Simulation summary

harmonic transition-state theory on optB88-vdW//rev-vdW-DF2 predicts that bond cleavage in CH3CH2I* to yield C2H5* and I* on Mo(110) with an acetylacetonate adlayer of 2.3 ligands nm⁻² (1.75 nm² cell, acac: acetylacetonate) (remark: the same calculation in rev-vdW-DF2 missed its lab check on clean surfaces' barriers; the layer rearranges into a higher form than its reference, and a lower one may exist; the layer has a lower arrangement that the search missed) has a log10 of the backward rate constant in s⁻¹ (300 °C, per site at unit coverages) of -8.2.
harmonic transition-state theory on RPBE//rev-vdW-DF2 gives the decomposition of surface-bound CF2O to surface-bound CF2 and oxygen adatom on Rh(100) a log10 of the backward rate constant in s⁻¹ (300 °C, per site at unit coverages) of 3.8 and a log10 of the reaction probability per collision from the gas (300 °C) of -13.1.
harmonic transition-state theory on RPBE//rev-vdW-DF2 predicts that the reaction Ru(EtCp)* + O* → Ru(cyclo[C(CHCH3)CHCHCHCH])* + OH* on Ru(0001) (remark: an adsorbate's ring lies on the surface, and has nearly left its metal; the barrier may be too low, as DFT didn't follow the whole path) has a log10 of the backward rate constant in s⁻¹ (300 °C, per site at unit coverages) of 13.1.
harmonic transition-state theory on RPBE//rev-vdW-DF2 predicts that the loss of one H atom from adsorbed CH3OH to the Ir(111) surface, leaving CH3O* and H*, at an oxygen precoverage of 9.7 atoms per nm² (slab area 1.03 × 10⁻¹⁴ cm² per cell) (remark: the layer rearranges into a higher form than its reference, and a lower one may exist; the barrier may be too high, as the path starts above the reactants' lowest state; the search may have missed a lower arrangement of the layer) has a log10 of the backward rate constant in s⁻¹ (300 °C, per site at unit coverages) of 9.7.